{"formula": "MgC2 (100) surface", "sg": "P42/mnm", "case": "thickness t = 15.7 Å", "xc": "HSE06", "theoretical E_g [eV]": 3.20}
{"formula": "LaYPdCu (110) surface", "sg": "F-43m", "case": "thickness t = 5.0 Å", "xc": "r²SCAN+SOC", "electronic density of states near the Fermi level (within about 0.2 eV) [states/eV per atom]": 0.898}
{"formula": "CoAs2O6 (10-11) surface", "sg": "P-31m", "case": "thickness t = 9.1 Å", "xc": "r²SCAN+rVV10", "remark": "not the ground state", "magnetization M [μB per atom]": 0.33}
{"formula": "KAuI4", "sg": "P21/c", "xc": "r²SCAN", "theoretical E_g [eV]": 0.48}
{"formula": "NaAlP2S6", "sg": "Fdd2", "case": "neutral V_S defect (site 2 of 3), relative to the pure elements, supercell of 40 atoms", "xc": "PBEsol", "defect formation energy [eV]": 1.49}
{"formula": "TaSnS4", "sg": "C2/m", "case": "two-dimensional (2D) nanosheet, 3-layer-thick film", "xc": "rev-vdW-DF2", "cleavage energy E_cl [J/m²]": 0.39}
{"formula": "Ag3AuSb4Te4", "sg": "Cm", "xc": "PET-OMat-S (machine-learned potential)", "volume [Å^3/atom]": 29.3}
{"formula": "NbCoP", "sg": "P-62m", "case": "(10-10) surface, 10.4 Å film", "xc": "PBEsol", "E_vac − E_F [eV]": 3.86}